Computed values

- cubic diamond (C), K on a lattice site (K_{C}), charge state +1, 2 unpaired electrons: r²SCAN + T-matrix (remark: not checked against measurements; leaves out scattering by the defect's spin or reorientation) resonant phonon-scattering frequency 7.4 THz
- Si-I, As in an interstitial position (As_{i}), defect charge of +1: HSE06 (partly with r²SCAN force constants) + T-matrix (remark: not checked against measurements; from a small supercell, whose images affect the defect strongly) resonant phonon-scattering frequency 2.3 THz
- 4H-SiC (P63mc), V on C's site, 4H polytype, quasi-cubic (k) C site, charge +3, V relaxed off the site, like an interstitial beside a vacancy: HSE06 (partly with r²SCAN force constants) + T-matrix (remark: not checked against measurements; the defect's scattering is probably a little low; a weak resonance can come from the cell's size; from a small supercell, whose images affect the defect strongly) resonant phonon-scattering frequency 4.3 THz
- wurtzite AlN, Sc atom occupying an Al lattice site (Sc_{Al}), neutral charge state: HSE06 (partly with r²SCAN force constants) + T-matrix (remark: not checked against measurements) resonant phonon-scattering frequency 5.3 THz
- cubic BP, Cr atom occupying a B lattice site (Cr_{B}), charge state +1, 2 unpaired electrons: PBEsol (partly with r²SCAN force constants) + T-matrix (remark: not checked against measurements; leaves out scattering by the defect's spin or reorientation; from a small supercell, whose images affect the defect strongly) resonant phonon-scattering frequency 3.7 THz
- ZB GaAs, Na atom occupying a Ga lattice site (Na_{Ga}), defect charge of -2: PBEsol (partly with r²SCAN force constants) + T-matrix (remark: not checked against measurements; the defect's scattering is probably a little low; a weak resonance can come from the cell's size; rough, as an atom is too loosely held to be harmonic) resonant phonon-scattering frequency 1.1 THz
- α-Ge, P in an interstitial position (P_{i}), defect charge of +1: r²SCAN + T-matrix (remark: not checked against measurements) resonant phonon-scattering frequency 1.1 THz
- GaInZnO4 (No. 160), Nb atom occupying an In lattice site (Nb_{In}), modeled as ordered, charge state q = +2: r²SCAN + T-matrix (remark: not checked against measurements; the defect's scattering is probably a little low; a weak resonance can come from the cell's size; the change in the bonds probably reaches beyond the atoms calculated; the real, disordered material conducts heat much less well) resonant phonon-scattering frequency 2.0 THz
- α-Al2O3 (R-3c), Mo on Al's site, charge +3: r²SCAN + T-matrix (remark: not checked against measurements; the defect's scattering is probably a little low; a weak resonance can come from the cell's size) resonant phonon-scattering frequency 4.1 THz
- zinc-blende Ge0.5Si0.5 (No. 216), Ni in an interstitial position (Ni_{i}), ordered structure, neutral charge state: HSE06 (partly with r²SCAN force constants) + T-matrix (remark: not checked against measurements; the real, disordered material conducts heat much less well; rough, as an atom is too loosely held to be harmonic) resonant phonon-scattering frequency 1.6 THz